crystal & space group & system & method & extinction ratio of the wire-grid polariser at a wavelength of 280 nm [dB] & transmittance of the wire-grid polariser at a wavelength of 280 nm [%] \\
\hline
Al2Te5 & I4/m & gap: HSE06, wavelength: 280, period: 100, width: 30, height: 150 & Meep, on r2SCAN+rVV10 with the gap of HSE06 & 28.9 & 51 \\